Calculated properties

crystal	space group	case	functional	remark	result
SnGe5	Pmm2	Sb substituting for Ge (site 4 of 7), 1 in 20	DFT (LDA)	-	density of states N(E) averaged over approximately EF ± 0.4 eV 0.196 states/eV per atom
Ca2MnN3	P-1	-	DFT-PBEsol	-	density of states N(E) averaged over approximately EF ± 0.4 eV 0.475 states/eV per atom; spin polarization P close to the Fermi level 1.37 %; highest spin moment of any atom 0.033 μB
SrCaAuSi₃	Fmmm, orthorhombic	Si-site Sb (site 1 of 2), 1 out of 12	DFT (r2SCAN)	-	density of states N(E) averaged over approximately EF ± 0.4 eV 0.226 states/eV per atom
Hf₃Fe₂Ni	P4/mmm, tetragonal	neutral Hf-site vacancy (next to 8 Fe), 24-site supercell	DFT (LDA)	-	density of states N(E) averaged over approximately EF ± 0.4 eV 0.784 states/eV per atom
CrPd₆Sn	P4/mmm, tetragonal	neutral Pd-site vacancy (next to 8 Pd and 4 Sn), 32-site supercell	mBEEF	-	density of states N(E) averaged over approximately EF ± 0.4 eV 0.891 states/eV per atom; spin polarization P close to the Fermi level 38.04 %; total spin magnetic moment of the cell 13.46 μB; highest spin moment of any atom 3.577 μB
Ni6AgS8	R-3	Br substituting for S (next to 1 Ag and 3 Ni), 1 in 16	SOGGA	-	density of states N(E) averaged over approximately EF ± 0.4 eV 0.610 states/eV per atom
MnAl12	Im-3	Ag substituting for Mn, 1 in 4	mBEEF	-	density of states N(E) averaged over approximately EF ± 0.4 eV 0.301 states/eV per atom
MnCo₂Ge	Fm3̄m, cubic	Mn-site Re, 1 out of 8	SOGGA	-	density of states N(E) averaged over approximately EF ± 0.4 eV 0.459 states/eV per atom; total spin magnetic moment of the cell 40 μB; highest spin moment of any atom 3.104 μB
Pd₂P	Cmc2₁, orthorhombic	P-site Te (9-fold site), Te doping level: 12.5%	DFT-PBEsol	-	density of states N(E) averaged over approximately EF ± 0.4 eV 0.338 states/eV per atom
Zr3NbC4	Cmmm	neutral H interstitial, 32-atom cell	r²SCAN+SOC	-	density of states N(E) averaged over approximately EF ± 0.4 eV 0.235 states/eV per atom
RuCo₂Ni	P4/mmm, tetragonal	neutral O interstitial, 32-site supercell	r²SCAN+rVV10	-	density of states N(E) averaged over approximately EF ± 0.4 eV 0.792 states/eV per atom; spin polarization P close to the Fermi level -29.89 %; total spin magnetic moment of the cell 49.73 μB; highest spin moment of any atom 2.130 μB
ZrTaSn2S8	P2/m	neutral Zr-on-Sn antisite (site 1 of 2), 24-atom cell	SG4	-	density of states N(E) averaged over approximately EF ± 0.4 eV 0.279 states/eV per atom
AuCu₅Sn₃Bi₃	P3m1, trigonal	-	DFT (r2SCAN)	-	density of states N(E) averaged over approximately EF ± 0.4 eV 0.383 states/eV per atom
BaMgAgGe₂	I4̄m2, tetragonal	-	DFT-PBEsol	-	density of states N(E) averaged over approximately EF ± 0.4 eV 0.281 states/eV per atom
ZrTiFe₂	P4/mmm, tetragonal	-	HISS	doubtful: the average over energy may be far from the value at the Fermi level itself, and can even change the other way	density of states N(E) averaged over approximately EF ± 0.4 eV 0.140 states/eV per atom
La₂YGa₆	R3̄m, rhombohedral	-	DFT (r2SCAN)	-	density of states N(E) averaged over approximately EF ± 0.4 eV 0.440 states/eV per atom; Voigt–Reuss–Hill shear modulus 57.44 GPa; aggregate Young's modulus Y (VRH) 137.5 GPa; mixing energy relative to LaGa₂ and YGa₂ in the P6/mmm structure 11.39 meV/atom; Poisson's ratio (Voigt–Reuss–Hill average) 0.197; polycrystalline longitudinal elastic wave velocity vl 4.906 km s⁻¹